First-principles data

Crystal  Symmetry  Case  Method  Remark  Result
HfO2  Pca21  Mg on Hf's site next to Y on Hf's site  HSE06  -  E_b for E_F at midgap (positive = bound) -0.26 eV; E_b for E_F at the CBM (positive = bound) -0.26 eV
corundum (Al2O3)  -  C_{Al}–Ge_{Al} center  r2SCAN  C_Al–Ge_Al(-4) can rearrange into a lower defect; C_Al–Ge_Al(-4) has rearranged away from the named sites; the host may rearrange around C_Al–Ge_Al(-4); C_Al–Ge_Al(-4) may not be converged; the host may rearrange around C_Al(-3)  E_b for (C_{Al}–Ge_{Al}) (q = -4) formed from C_{Al} (q = -3) + Ge_{Al} (q = -1) (positive = bound) 1.12 eV